DFT results

AgAuSn4 [No. 10] was studied in DFT (r2SCAN), where its ε″ (interband, 0.5 eV) equals 82, its ε″ (interband, 0.75 eV) equals 55, its ε″ (interband, 1 eV) equals 47, its ε″ (interband, 1.25 eV) equals 40, its ε″ (interband, 1.5 eV) equals 30 and its ε″ (interband, 2 eV) equals 14.
Ta3Mo2B6 [No. 65] was studied in DFT (r2SCAN), where its ε″ (interband, 3 eV) equals 16 and its ε″ (interband, 5 eV) equals 12.
Within DFT (r2SCAN), V9Cu [No. 65] is found to have an ε″ (interband, 0.5 eV) of 100, an ε″ (interband, 0.75 eV) of 39, an ε″ (interband, 1 eV) of 29, an ε″ (interband, 1.25 eV) of 23, an ε″ (interband, 1.5 eV) of 19 and an ε″ (interband, 2 eV) of 20.
Within DFT (r2SCAN), NbCo3B2 [P6/mmm] is found to have an ε″ (interband, 3 eV) of 15 and an ε″ (interband, 5 eV) of 11.
Sr2MgPd3Ge4 [No. 115] was studied in DFT (r2SCAN), where its ε″ (interband, 3 eV) equals 4.1 and its ε″ (interband, 5 eV) equals 6.7.
Sr2NiPt3Ge4 [P-4m2] was studied in DFT (r2SCAN), where its ε″ (interband, 3 eV) equals 6.5 and its ε″ (interband, 5 eV) equals 5.9.
Within DFT (r2SCAN), ScSn3 [No. 63] is found to have an ε″ (interband, 3 eV) of 16 and an ε″ (interband, 5 eV) of 7.4.
ScMg2Cu9 [No. 166] was studied in DFT (r2SCAN), where its ε″ (interband, 3 eV) equals 8.1 and its ε″ (interband, 5 eV) equals 4.7.
Within DFT (r2SCAN), Pd2AuIn [No. 51] is found to have an ε″ (interband, 3 eV) of 9.1 and an ε″ (interband, 5 eV) of 6.0.
Within DFT (r2SCAN), Mg2ZrCu [No. 99] is found to have an ε″ (interband, 0.5 eV) of 29, an ε″ (interband, 0.75 eV) of 32, an ε″ (interband, 1 eV) of 24, an ε″ (interband, 1.25 eV) of 18, an ε″ (interband, 1.5 eV) of 18 and an ε″ (interband, 2 eV) of 19.
Pt15CuZn4 [No. 123] was studied in DFT (r2SCAN), where its ε″ (interband, 0.5 eV) equals 86, its ε″ (interband, 0.75 eV) equals 49, its ε″ (interband, 1 eV) equals 48, its ε″ (interband, 1.25 eV) equals 39, its ε″ (interband, 1.5 eV) equals 30 and its ε″ (interband, 2 eV) equals 22.
La2Pd3PtSn4 [No. 115] was studied in DFT (r2SCAN), where its ε″ (interband, 0.5 eV) equals 57, its ε″ (interband, 0.75 eV) equals 33, its ε″ (interband, 1 eV) equals 22, its ε″ (interband, 1.25 eV) equals 18, its ε″ (interband, 1.5 eV) equals 16 and its ε″ (interband, 2 eV) equals 13.
Within DFT (r2SCAN), Ti2Nb5Mo4 [No. 12] is found to have an ε″ (interband, 0.5 eV) of 132, an ε″ (interband, 0.75 eV) of 63, an ε″ (interband, 1 eV) of 39, an ε″ (interband, 1.25 eV) of 32, an ε″ (interband, 1.5 eV) of 30 and an ε″ (interband, 2 eV) of 26.
Ba3Pd2Ag7 [No. 166] was studied in DFT (r2SCAN), where its ε″ (interband, 3 eV) equals 8.0 and its ε″ (interband, 5 eV) equals 4.4.
Rh4Ir3Cu [C2/m] was studied in DFT (r2SCAN), where its ε″ (interband, 3 eV) equals 16 and its ε″ (interband, 5 eV) equals 4.7.
Within DFT (r2SCAN), Sc4PdPt5 [C2/m] is found to have an ε″ (interband, 0.5 eV) of 82, an ε″ (interband, 0.75 eV) of 53, an ε″ (interband, 1 eV) of 35, an ε″ (interband, 1.25 eV) of 23, an ε″ (interband, 1.5 eV) of 21 and an ε″ (interband, 2 eV) of 20.